Calculated properties

Cs4Cu2PdS6 (C2/m) was studied in HSE06, where its theoretical band gap equals 1.55 eV.
NaLi3Zn2Cl8 (P1) was studied in r2SCAN+rVV10, where its theoretical band gap equals 5.39 eV.
Within r2SCAN, Ca2PdIn (P4/mmm) is found to have a theoretical band gap of 0.00 eV.
tetragonal scheelite BVO was studied in r2SCAN, where its theoretical band gap equals 2.42 eV.
Within r2SCAN, NaSbO2 (sodium antimonite) (Cc) is found to have a theoretical band gap of 2.42 eV.
Within HSE06, CdP4 (cadmium tetraphosphide) (P2_1/c) is found to have a theoretical band gap of 1.03 eV. Experimentally, CdP4 (P21/c) has a band gap of 1.0 eV (monoclinic).
Within r2SCAN, K3Sc(BO3)2 (P-3m1) is found to have a theoretical band gap of 3.38 eV.
CrRuP4 (P2/m) was studied in HSE06, where its theoretical band gap equals 0.75 eV.
Nb2Sb2S4F (R-3m) was studied in vdW-DF-cx, where its theoretical band gap equals 0.00 eV.
SrBiAlO4 (Cm) was studied in r2SCAN, where its theoretical band gap equals 3.25 eV.
Bi3CdO5I (P21) was studied in G0W0 with spin-orbit coupling, where its theoretical band gap equals 3.00 eV.
VCuP (Pnma) was studied in r2SCAN, where its theoretical band gap equals 0.00 eV.